Within DFT-r2SCAN, Tl2MnHf2S6 (space group No. 12) is found to have a nearest neighbours (Hf–S) of 2.55 Å, a nearest neighbours (Mn–S) of 2.59 Å and a nearest neighbours (Tl–S) of 3.18 Å.
Within DFT-r2SCAN, Rb2Zr6O13 (space group No. 12) is found to have a nearest neighbours (Zr–O) of 1.93 Å and a nearest neighbours (Rb–O) of 2.88 Å.
RhNbO4 (space group No. 65) was studied in DFT-r2SCAN, where its nearest neighbours (Nb–O) equals 1.97 Å and its nearest neighbours (Rh–O) equals 2.02 Å.
Within r²SCAN+U, Sr2MgPuO6 (space group No. 14) is found to have a nearest neighbours (Pu–O) of 2.06 Å, a nearest neighbours (Mg–O) of 2.10 Å and a nearest neighbours (Sr–O) of 2.52 Å.
Within DFT-r2SCAN, Ni3Pt4Ga (space group I4/mmm) is found to have a nearest neighbours (Ni–Pt) of 2.61 Å and a nearest neighbours (Pt–Ga) of 2.65 Å.
TiCoGe (space group P-62m) was studied in DFT-r2SCAN, where its nearest neighbours (Co–Ge) equals 2.38 Å and its nearest neighbours (Ti–Ge) equals 2.61 Å.
Within r²SCAN+rVV10, C18H26Mo4N6O14 (space group No. 2) is found to have a nearest neighbours (H–O) of 0.97 Å, a nearest neighbours (H–C) of 1.08 Å, a nearest neighbours (N–C) of 1.31 Å and a nearest neighbours (Mo–O) of 1.68 Å.
KFe3Cl12 (space group No. 161) was studied in r²SCAN+U+rVV10, where its nearest neighbours (Fe–Cl) equals 2.16 Å and its nearest neighbours (K–Cl) equals 3.10 Å.
Within DFT-r2SCAN, CaRhPdSn (space group No. 216) is found to have a nearest neighbours (Ca–Rh) of 2.87 Å, a nearest neighbours (Pd–Sn) of 2.87 Å and a nearest neighbours (Rh–Sn) of 2.87 Å.
Within DFT-r2SCAN, Ca2LaCu2GaO7 (space group No. 46) is found to have a nearest neighbours (Ga–O) of 1.81 Å, a nearest neighbours (Cu–O) of 1.93 Å, a nearest neighbours (Ca–O) of 2.29 Å and a nearest neighbours (La–O) of 2.46 Å.
NaSrScCl6 (space group No. 163) was studied in r²SCAN+rVV10, where its nearest neighbours (Sc–Cl) equals 2.49 Å, its nearest neighbours (Na–Cl) equals 2.83 Å and its nearest neighbours (Sr–Cl) equals 2.88 Å.
Ag7Au3Ga (space group No. 156) was studied in DFT-r2SCAN, where its nearest neighbours (Au–Ga) equals 2.73 Å, its nearest neighbours (Ag–Ag) equals 2.84 Å and its nearest neighbours (Ag–Au) equals 2.85 Å.
Within DFT-r2SCAN, Ta5Co (space group C2/m) is found to have a nearest neighbours (Ta–Co) of 2.74 Å and a nearest neighbours (Ta–Ta) of 2.78 Å.
Within DFT-r2SCAN, CrMnNi14 (space group No. 123) is found to have a nearest neighbours (Ni–Ni) of 2.45 Å, a nearest neighbours (Cr–Ni) of 2.48 Å and a nearest neighbours (Mn–Ni) of 2.48 Å.
Within DFT-r2SCAN, CaMn2AsN (space group No. 63) is found to have a nearest neighbours (Mn–N) of 1.87 Å, a nearest neighbours (Mn–As) of 2.52 Å and a nearest neighbours (Ca–N) of 2.64 Å.
Within DFT-r2SCAN, Ti2FeGe2 (space group No. 12) is found to have a nearest neighbours (Fe–Ge) of 2.29 Å, a nearest neighbours (Ti–Ge) of 2.61 Å and a nearest neighbours (Ti–Fe) of 2.62 Å.